First-principles data

With PBEsol on r2SCAN geometries, we obtain for solute Ta atoms in scandium trialuminide in Pm$\bar{3}$m (chemical-potential range limited by precipitation of the pure elements or by vacancies forming spontaneously, without other compounds as competing phases) (remark: the same calculation in r2SCAN missed its lab check; this route is in doubt) an activation energy for Al-vacancy-mediated diffusion at equilibrium under Al-rich conditions, referenced to the most stable site of 4.94 eV and a Sc-rich equilibrium activation enthalpy of diffusion via V_Al, with its most stable site as the zero of energy of 2.28 eV.
With PBEsol on r2SCAN geometries, we obtain for dissolved Pd in CuAl2 in I4/mcm (rich limits set by the pure elements or spontaneous vacancies, ignoring other compounds) (remark: the same calculation in r2SCAN missed its lab check) a Cu-rich equilibrium activation enthalpy of diffusion via V_Al, with its most stable site as the zero of energy of 2.30 eV and an activation energy for Al-vacancy-mediated diffusion at equilibrium under Al-rich conditions, referenced to the most stable site of 3.34 eV.
With PBEsol on r2SCAN geometries, we obtain for solute Ni atoms in ruthenium aluminide in Pm$\bar{3}$m (chemical-potential range limited by precipitation of the pure elements or by vacancies forming spontaneously, without other compounds as competing phases) (remark: the same calculation in r2SCAN missed its lab check; this route is in doubt) a Ru-rich equilibrium activation enthalpy of diffusion via V_Al, with its most stable site as the zero of energy of 6.63 eV and an activation energy for Al-vacancy-mediated diffusion at equilibrium under Al-rich conditions, referenced to the most stable site of 10.38 eV.
Calculations on solute Rh atoms in nickel monoaluminide in Pm$\bar{3}$m (chemical-potential range limited by precipitation of the pure elements or by vacancies forming spontaneously, without other compounds as competing phases) with RPBE on r2SCAN geometries (remark: the same calculation in r2SCAN missed its lab check; this route is in doubt) yield a Ni-rich equilibrium activation enthalpy of diffusion via V_Al, with its most stable site as the zero of energy of 2.95 eV and an activation energy for Al-vacancy-mediated diffusion at equilibrium under Al-rich conditions, referenced to the most stable site of 6.07 eV.
Calculations on solute Zr atoms in titanium trialuminide in I4/mmm (chemical-potential range limited by precipitation of the pure elements or by vacancies forming spontaneously, without other compounds as competing phases) with RPBE on r2SCAN geometries (remark: the same calculation in r2SCAN missed its lab check; this route is in doubt) yield a Ti-rich equilibrium activation enthalpy of diffusion via V_Al, with its most stable site as the zero of energy of 2.77 eV and an activation energy for Al-vacancy-mediated diffusion at equilibrium under Al-rich conditions, referenced to the most stable site of 5.36 eV.